compound; space group; theory; result
BaS (100) [Fm-3m]/RbNdSe2 (10-14) [R-3m] stack; -; r2SCAN+rVV10; "separation work 0.878 J/m2; minimum interfacial distance 2.95 angstrom; interfacial dipole -0.760 eV"
V2W2Re; I4/mmm, tetragonal; DFT (r2SCAN); incompressibility 289 GPa